{"compound": "defect chalcopyrite cadmium gallium selenide", "space_group": "I-4", "method": "derived from HSE06, and from the study of doping limits (r2SCAN+rVV10, against HSE06's band edges)", "energy difference between the n-type and p-type doping limits [eV]": 1.59}
{"compound": "HfOS (hafnium oxysulfide)", "space_group": "P213", "method": "derived from HSE06, and from the study of doping limits (r2SCAN, against HSE06's band edges)", "energy difference between the n-type and p-type doping limits [eV]": 3.44}
{"compound": "chalcopyrite copper gallium telluride", "method": "derived from HSE06, and from the study of doping limits (r2SCAN, against HSE06's band edges)", "energy difference between the n-type and p-type doping limits [eV]": 1.08}
{"compound": "Sc3InS6", "space_group": "I41/amd", "method": "derived from HSE06, and from the study of doping limits (r2SCAN, against HSE06's band edges)", "energy difference between the n-type and p-type doping limits [eV]": 1.34}
{"compound": "LaZrSbO6", "space_group": "P312", "method": "derived from HSE06, and from the study of doping limits (r2SCAN, against HSE06's band edges)", "energy difference between the n-type and p-type doping limits [eV]": 0.58}
{"compound": "Cu2GeSeS2", "space_group": "Cmc21", "method": "derived from HSE06, and from the study of doping limits (r2SCAN, against HSE06's band edges)", "energy difference between the n-type and p-type doping limits [eV]": 1.33}
{"compound": "K2NaGaP2", "space_group": "Ibam", "method": "derived from HSE06, and from the study of doping limits (r2SCAN+rVV10, against HSE06's band edges)", "energy difference between the n-type and p-type doping limits [eV]": 1.83}
{"compound": "MgGa2SiN4", "space_group": "I-42m", "method": "derived from HSE06, and from the study of doping limits (r2SCAN, against HSE06's band edges)", "energy difference between the n-type and p-type doping limits [eV]": 2.09}
{"compound": "Ge2Sb2Se5", "space_group": "P-3m1", "method": "derived from HSE06, and from the study of doping limits (r2SCAN+rVV10, against HSE06's band edges)", "energy difference between the n-type and p-type doping limits [eV]": -0.11}
{"compound": "LaNdTe3", "space_group": "Pnma", "method": "derived from HSE06, and from the study of doping limits (r2SCAN+rVV10, against HSE06's band edges)", "energy difference between the n-type and p-type doping limits [eV]": 2.29}
{"compound": "baddeleyite-type hafnia", "method": "derived from HSE06, and from the study of doping limits (r2SCAN, against HSE06's band edges)", "energy difference between the n-type and p-type doping limits [eV]": 4.91}
{"compound": "Ga2GeTe", "space_group": "I-42d", "method": "derived from HSE06, and from the study of doping limits (r2SCAN, against HSE06's band edges)", "energy difference between the n-type and p-type doping limits [eV]": 0.90}